DFT results

r²SCAN+SOC predicts that a neutral sulfur antisite on the tellurium site (STe) (site 2 of 4) in ordered CdS$_{0.125}$Te$_{0.875}$ in #38 (32-atom supercell, referenced to the pure elements) (remark: doubtful: it includes the strain energy of another functional's geometry) has a formation energy of -0.1 eV.
LDA gives neutral hydrogen at an interstitial site ($\mathrm{H_{i}}$) in C1 Si9 in #82 (30-site supercell, μ_Si at the Si-rich limit) (remark: doubtful: it includes the strain energy of another functional's geometry) a formation energy of 1.2 eV.
MACE-MPA-0 (machine-learned potential) predicts that a neutral Ta vacancy in Sr3Ta4O12 in Im-3 (38-atom cell, from the pure elements) has a formation energy of 4.7 eV.
HSE gives the neutral sulfur self-interstitial ($\mathrm{S_{i}}$) in Al1 Cd1 La3 S7 in #173 (24-atom supercell, referenced to the pure elements) a formation energy of 1.4 eV.
SevenNet-l3i5 (machine-learned potential) predicts that a neutral O interstitial in EuC2 in I4/mmm (24-atom cell, C-rich) has a formation energy of -1.9 eV.
HSE06+D3(BJ) gives a neutral O vacancy (next to 1 Mg and 3 Sn) in MgCdSn4O6 in Cm (36-atom cell, from the pure elements) (remark: doubtful: it includes the strain energy of another functional's geometry) a formation energy of 4.5 eV.
LDA predicts that a neutral missing tellurium atom (VTe) in Hf3 S4 Te2 in #164 (36-atom supercell, referenced to the pure elements) (remark: doubtful: it includes the strain energy of another functional's geometry) has a formation energy of 3.0 eV.
PBEsol+D3(BJ) predicts that a neutral Ga vacancy (site 1 of 2) in InGa2Al4P7 in Imm2 (28-atom cell, from the pure elements) (remark: doubtful: it includes the strain energy of another functional's geometry) has a formation energy of 3.2 eV.
GGA-PBEsol predicts that neutral oxygen at an interstitial site ($\mathrm{O_{i}}$) in As1 Be1 H1 Sr1 in #129 (32-atom supercell, referenced to the pure elements) has a formation energy of -3.5 eV.
GGA-PBEsol gives a neutral Zn vacancy (site 1 of 3) in MgZn7S8 in P3m1 (32-atom cell, from the pure elements) a formation energy of 4.2 eV.
r²SCAN+D3(BJ)-ATM gives a neutral missing selenium atom (VSe) (site 1 of 3) in S5 Se3 Ta1 W3 in #1 (24-atom supercell, referenced to the pure elements) a formation energy of 3.4 eV.
PET-OMat-S (machine-learned potential) gives a neutral missing lead atom (VPb) (site 2 of 2) in Cd1 Pb3 S6 Sn2 in #2 (36-atom supercell, referenced to the pure elements) a formation energy of 1.2 eV.
HSE predicts that a neutral Pt vacancy (10-fold site) in HfPt2NiSi4 in Pm (32-atom cell, from the pure elements) (remark: doubtful: it includes the strain energy of another functional's geometry) has a formation energy of 1.5 eV.
GGA-PBEsol gives a neutral As vacancy (next to 2 Ga and 2 In) in InGa3NAs3 in Pm (32-atom cell, from the pure elements) a formation energy of 1.3 eV.
BLYP gives a neutral missing oxygen atom (VO) in a sheet of scandium oxybromide (24-atom supercell, referenced to the pure elements) (remark: doubtful: it includes the strain energy of another functional's geometry) a formation energy of 6.4 eV.
PET-OMat-S (machine-learned potential) predicts that a neutral Cu-on-Hf antisite in Cu2HfSSe2 in P-1 (24-atom cell, from the pure elements) has a formation energy of 4.3 eV.
MS2 gives a neutral missing tellurium atom (VTe) in C2 Sb1 Sc4 Te1 in #187 (32-atom supercell, referenced to the pure elements) (remark: doubtful: it includes the strain energy of another functional's geometry) a formation energy of 2.4 eV.
r²SCAN gives a neutral missing cobalt atom (VCo) (4-fold site) in B2 Co9 Si4 in #121 (30-atom supercell, referenced to the pure elements) a formation energy of 1.4 eV.
HSE predicts that a neutral missing nitrogen atom (VN) (next to 3 Sc and 3 Ti) in N8 Sc3 Ti5 in #166 (32-atom supercell, referenced to the pure elements) (remark: doubtful: it includes the strain energy of another functional's geometry) has a formation energy of 3.7 eV.
GGA-PBEsol predicts that a neutral N vacancy in Ca2La4As3N2 in I4/mmm (33-atom cell, from the pure elements) has a formation energy of 2.9 eV.
HSE predicts that a neutral As vacancy (site 3 of 4) in InGa2As3 in P1 (36-atom cell, from the pure elements) (remark: doubtful: it includes the strain energy of another functional's geometry) has a formation energy of 3.4 eV.
GGA-PBEsol gives the neutral sulfur self-interstitial ($\mathrm{S_{i}}$) in NaCl-type neptunium monosulfide (32-site supercell, μ_S at the S-rich limit) (remark: doubtful) a formation energy of 1.5 eV.
mBEEF gives a neutral gold antisite on the palladium site (AuPd) in Au3 In3 Pd2 in #157 (24-atom supercell, referenced to the pure elements) (remark: doubtful: it includes the strain energy of another functional's geometry) a formation energy of 0.9 eV.
r²SCAN gives a neutral missing indium atom (VIn) in Co1 Cu1 In1 Sc1 in #216 (32-atom supercell, referenced to the pure elements) (remark: doubtful) a formation energy of 3.5 eV.